Computed values

Formula & Case & Functional & Remark & Result \\
\hline
amorphous SiO$_{2}$ with 4.1 OH per 100 Å² of surface & reaction O-H* + Ru(acac)3 → O-Ru(acac)2* + Hacac (Ru(acac)3 = tris(acetylacetonato)ruthenium) at a full inhibitor layer of bis(dimethylamino)dimethylsilane (bound by SiMe2(NMe2)2 + H* → SiC4H12N* + C2H7N; 2.1 per nm²), less one molecule per cell,, 1.45 nm² cell, gas at 10 Pa & transition-state theory on HSE06-D3(BJ)//r²SCAN+rVV10 & not checked against measurements; one patch of a glass that a learned potential made; the reference layer relaxed to a lower form; the slab has a lower form; with estimated vibrations & lg(r$_{net}$ / s⁻¹) per site, competing pathways excluded, T = 150 °C -6.2; lg(r$_{net}$ / s⁻¹) per site, competing pathways excluded, T = 250 °C -5.6; lg(r$_{net}$ / s⁻¹) per site, competing pathways excluded, T = 350 °C -5.4 \\
amorphous Ta$_{2}$O$_{5}$ with 4.7 OH per 100 Å² of surface & reaction [C4H9O3P]H* + MoCl5 → [C4H9O3P]MoCl4* + HCl at a full inhibitor layer of butylphosphonic acid (bound by BuPO3H2 + OH* → PC4H10O3* + H2O; 4.7 per nm²), less one molecule per cell,, 1.27 nm² cell, gas at 10 Pa & transition-state theory on rev-vdW-DF2//r²SCAN+rVV10 & not checked against measurements; a chelated product may be lower; from a constrained structure, not a true saddle; one patch of a glass that a learned potential made; the products lie above the transition state; the reference layer relaxed to a lower form; the separated products may be too high; the slab has a lower form; with estimated vibrations & lg(r$_{net}$ / s⁻¹) per site, competing pathways excluded, T = 250 °C 3.0; lg(r$_{net}$ / s⁻¹) per site, competing pathways excluded, T = 400 °C 2.6; lg(r$_{net}$ / s⁻¹) per site, competing pathways excluded, T = 550 °C 2.3 \\
bare TiN(100) surface & reaction Hthd → thd* + H* (by O-H scission, with the H going to the surface's N; Hthd = 2,2,6,6-tetramethyl-3,5-heptanedione (enol)), 1.78 nm² cell, gas at 10 Pa & transition-state theory on optB88-vdW//r²SCAN+rVV10 & r2SCAN+rVV10 missed its lab check on sticking probabilities; a structure isn't fully relaxed; the path was followed in a higher electronic state; the product can fall back, so it assumes a further step that takes 1 s & lg(r$_{net}$ / s⁻¹) per site, competing pathways excluded, T = 150 °C -1.5; lg(r$_{net}$ / s⁻¹) per site, competing pathways excluded, T = 250 °C -1.0; lg(r$_{net}$ / s⁻¹) per site, competing pathways excluded, T = 350 °C -0.6; lg(r$_{net}$ / s⁻¹) per site, competing pathways excluded, T = 450 °C -1.0 \\
amorphous Si3N4 with 4.3 NH2 and 4.3 NH per nm² & reaction Ru(tmm)(CO)3 → Ru(tmm)(CO)2* + CO (Ru(tmm)(CO)3 = tricarbonyl(trimethylenemethane)ruthenium) at a full inhibitor layer of methanesulfonic acid (bound by MeSO3H + NH2* → CH3SO3* + NH3; 3.4 per nm²), 1.16 nm² cell, gas at 10 Pa & transition-state theory on ωB97M-V//r²SCAN+rVV10 & not checked against measurements; from a constrained structure, not a true saddle; its edge-sharing tetrahedra may be unusually reactive; one patch of a glass that a learned potential made; the final products' energy is unknown; the slab has a lower form; with estimated vibrations & lg(r$_{net}$ / s⁻¹) per site, competing pathways excluded, T = 150 °C -36.3; lg(r$_{net}$ / s⁻¹) per site, competing pathways excluded, T = 250 °C -29.4; lg(r$_{net}$ / s⁻¹) per site, competing pathways excluded, T = 350 °C -24.7 \\
clean (110) surface of tungsten & reaction [C4H10O3P]* + MoCl5 → Cl* + [C4H10O3P]MoCl4* at a full inhibitor layer of butylphosphonic acid (bound by BuPO3H2 → PC4H10O3* + ½ H2; 5.4 per nm²), less one molecule per cell,, 1.48 nm² cell, gas at 10 Pa & transition-state theory on r²SCAN+rVV10 & not checked against measurements; from a constrained structure, not a true saddle; the adsorbed precursor is ionized, so this holds only at about one per cell; the product can fall back, so it assumes a further step that takes 1 s; the reference layer relaxed to a lower form; the top may be a constrained point on the way into the layer; with estimated vibrations & lg(r$_{net}$ / s⁻¹) per site, competing pathways excluded, T = 250 °C 4.1; lg(r$_{net}$ / s⁻¹) per site, competing pathways excluded, T = 400 °C 3.3; lg(r$_{net}$ / s⁻¹) per site, competing pathways excluded, T = 550 °C 2.4 \\
OH-covered Cu$_{2}$O(100) (5.6 bridging OH per nm²), a model for native Cu oxide & reaction HfCl4 → HfCl3* + Cl* at a full inhibitor layer of bis(dimethylamino)dimethylsilane (bound by SiMe2(NMe2)2 + H* → SiC4H12N* + C2H7N; 1.4 per nm²), 1.43 nm² cell, gas at 10 Pa & transition-state theory on HSE06-D3(BJ)//r²SCAN+rVV10 & not checked against measurements; in the adsorbed product the ligand only bridges to the surface; no saddle was found; the product can fall back, so it assumes a further step that takes 1 s; the products lie above the transition state; with estimated vibrations & lg(r$_{net}$ / s⁻¹) per site, competing pathways excluded, T = 150 °C -4.5; lg(r$_{net}$ / s⁻¹) per site, competing pathways excluded, T = 250 °C -3.4; lg(r$_{net}$ / s⁻¹) per site, competing pathways excluded, T = 350 °C -2.9 \\
Si(100)-(2×1), with one H on each dimer atom, carrying the product of MoO2Br2 → MoOBr2(H)* + O* (with what it took from the surface in brackets) & reaction MoHOBr2* + H2 → MoH2OBr* + HBr, 1.18 nm² cell, gas at 10 Pa & transition-state theory on rev-vdW-DF2//r²SCAN+rVV10 & not checked against measurements & lg(r$_{net}$ / s⁻¹) per site, competing pathways excluded, T = 150 °C -7.9; lg(r$_{net}$ / s⁻¹) per site, competing pathways excluded, T = 250 °C -5.9; lg(r$_{net}$ / s⁻¹) per site, competing pathways excluded, T = 350 °C -4.5; lg(r$_{net}$ / s⁻¹) per site, competing pathways excluded, T = 450 °C -3.5 \\
amorphous HfO$_{2}$ with 6.7 OH per 100 Å² of surface & reaction C3H7Cl2OSi* + H* → C3H8Cl2OSi at a full inhibitor layer of trichloro(propyl)silane (bound by Si(nPr)Cl3 + H* → SiC3H7Cl2* + HCl; 2.5 per nm²), 1.19 nm² cell & transition-state theory on optB88-vdW//r²SCAN+rVV10 & r2SCAN+rVV10 missed its lab check on layers' densities and losses; one patch of a glass that a learned potential made; the loss may only thin the layer & lg(r$_{net}$ / s⁻¹) per site, competing pathways excluded, T = 150 °C -11.7; lg(r$_{net}$ / s⁻¹) per site, competing pathways excluded, T = 250 °C -5.9; lg(r$_{net}$ / s⁻¹) per site, competing pathways excluded, T = 350 °C -1.9; lg(r$_{net}$ / s⁻¹) per site, competing pathways excluded, T = 450 °C 0.9 \\
Mo(110) surface covered by half a monolayer of oxygen on triply coordinated sites in a (2×1) pattern & reaction Hf(NMe2)4 → C8H23HfN4* + H* (by C-H scission, on the surface's metal atoms; Hf(NMe2)4 = tetrakis(dimethylamido)hafnium), 1.12 nm² cell, gas at 10 Pa & transition-state theory on r²SCAN+rVV10 & this method missed its lab check on sticking probabilities; a lower path may exist; assumes that the H is carried off; crowded by its periodic images; other bonds change too; the adsorbed molecule has a nearly broken bond; with estimated vibrations & lg(r$_{net}$ / s⁻¹) per site, competing pathways excluded, T = 150 °C 2.9; lg(r$_{net}$ / s⁻¹) per site, competing pathways excluded, T = 250 °C 4.0; lg(r$_{net}$ / s⁻¹) per site, competing pathways excluded, T = 350 °C 4.0; lg(r$_{net}$ / s⁻¹) per site, competing pathways excluded, T = 450 °C 4.0 \\
clean (0001) surface of ruthenium & reaction Ru(PhEt)(Et-chd) → Ru(PhEt)* + Et-chd* (Ru(PhEt)(Et-chd) = (1-ethyl-1,4-cyclohexadiene)(ethylbenzene)ruthenium) at a full inhibitor layer of butanethiol (bound by BuSH → C4H9S* + ½ H2; 5.7 per nm²), 1.57 nm² cell, gas at 10 Pa & transition-state theory on optB88-vdW//r²SCAN+rVV10 & not checked against measurements; a surface atom is drawn up, over an unknown barrier; from a constrained structure, not a true saddle; its electronic state is in doubt; the final products' energy is unknown; with estimated vibrations & lg(r$_{net}$ / s⁻¹) per site, competing pathways excluded, T = 150 °C -79.1; lg(r$_{net}$ / s⁻¹) per site, competing pathways excluded, T = 250 °C -64.0; lg(r$_{net}$ / s⁻¹) per site, competing pathways excluded, T = 350 °C -53.8 \\
clean (111) surface of copper & reaction Ru(EtCp)2 → C14H17Ru* + H* (by C-H scission; Ru(EtCp)2 = bis(ethylcyclopentadienyl)ruthenium) at a full inhibitor layer of butanethiol (bound by BuSH → C4H9S* + ½ H2; 6.1 per nm²), 1.48 nm² cell, gas at 10 Pa & transition-state theory on optB88-vdW//r²SCAN+rVV10 & not checked against measurements; a surface atom is drawn up, over an unknown barrier; from a constrained structure, not a true saddle; the final products' energy is unknown; with estimated vibrations & lg(r$_{net}$ / s⁻¹) per site, competing pathways excluded, T = 150 °C -29.5; lg(r$_{net}$ / s⁻¹) per site, competing pathways excluded, T = 250 °C -24.0; lg(r$_{net}$ / s⁻¹) per site, competing pathways excluded, T = 350 °C -20.2 \\
amorphous Al$_{2}$O$_{3}$ with 7.2 OH per 100 Å² of surface & reaction PCl3 → PCl2* + Cl*, 1.11 nm² cell, gas at 10 Pa & transition-state theory on ωB97M-V//r²SCAN+rVV10 & r2SCAN+rVV10 missed its lab check on sticking probabilities; a lower path may exist; includes a surface proton's move; one patch of a glass that a learned potential made; other bonds change too; the product can fall back, so it assumes a further step that takes 1 s; the slab has a lower form; with estimated vibrations & lg(r$_{net}$ / s⁻¹) per site, competing pathways excluded, T = 150 °C -7.7; lg(r$_{net}$ / s⁻¹) per site, competing pathways excluded, T = 250 °C -6.4; lg(r$_{net}$ / s⁻¹) per site, competing pathways excluded, T = 350 °C -5.6; lg(r$_{net}$ / s⁻¹) per site, competing pathways excluded, T = 450 °C -5.7 \\
amorphous TiO$_{2}$ with 4.1 OH per 100 Å² of surface & reaction Hf(MeCp)2Me2 → Hf(MeCp)2Me* + Me* (Hf(MeCp)2Me2 = dimethylbis(methylcyclopentadienyl)hafnium), 1.46 nm² cell, gas at 10 Pa & transition-state theory on optB88-vdW//r²SCAN+rVV10 & r2SCAN+rVV10 missed its lab check on sticking probabilities; a lower path may exist; one patch of a glass that a learned potential made; the path runs on past a lower product; the product can fall back, so it assumes a further step that takes 1 s; the saddle may be that of another motion; with estimated vibrations & lg(r$_{net}$ / s⁻¹) per site, competing pathways excluded, T = 150 °C -3.0; lg(r$_{net}$ / s⁻¹) per site, competing pathways excluded, T = 250 °C -4.1; lg(r$_{net}$ / s⁻¹) per site, competing pathways excluded, T = 350 °C -5.9; lg(r$_{net}$ / s⁻¹) per site, competing pathways excluded, T = 450 °C -7.3 \\
hydroxylated m-ZrO$_{2}$($\bar{1}$11) with 4.5 × 10¹⁴ bridging OH/cm² & reaction C6H6N* + H2O → aniline + OH* at a full inhibitor layer of aniline (bound by aniline + OH* → C6H6N* + H2O; 2.3 per nm²), 1.33 nm² cell, gas at 10 Pa & transition-state theory on optB88-vdW//r²SCAN+rVV10 & r2SCAN+rVV10 missed its lab check on layers' densities and losses & lg(r$_{net}$ / s⁻¹) per site, competing pathways excluded, T = 150 °C 0.3; lg(r$_{net}$ / s⁻¹) per site, competing pathways excluded, T = 250 °C 3.6; lg(r$_{net}$ / s⁻¹) per site, competing pathways excluded, T = 350 °C 4.1; lg(r$_{net}$ / s⁻¹) per site, competing pathways excluded, T = 450 °C 4.1 \\
amorphous InGaZnO4 with 6.9 OH per nm² & reaction O-H* + Ru(tmm)(CO)3 → O-Ru(CO)3(tmm·H)* (Ru(tmm)(CO)3 = tricarbonyl(trimethylenemethane)ruthenium) at a full inhibitor layer of (dimethylamino)trimethylsilane (bound by SiMe3(NMe2) + H* → SiC3H9* + C2H7N; 3.4 per nm²), less one molecule per cell,, 1.16 nm² cell, gas at 10 Pa & transition-state theory on rev-vdW-DF2//r²SCAN+rVV10 & not checked against measurements; from a constrained structure, not a true saddle; one patch of a glass that a learned potential made; the product can fall back, so it assumes a further step that takes 1 s; the slab has a lower form; the true top may be higher; with estimated vibrations & lg(r$_{net}$ / s⁻¹) per site, competing pathways excluded, T = 150 °C -32.4; lg(r$_{net}$ / s⁻¹) per site, competing pathways excluded, T = 250 °C -28.8; lg(r$_{net}$ / s⁻¹) per site, competing pathways excluded, T = 350 °C -26.4 \\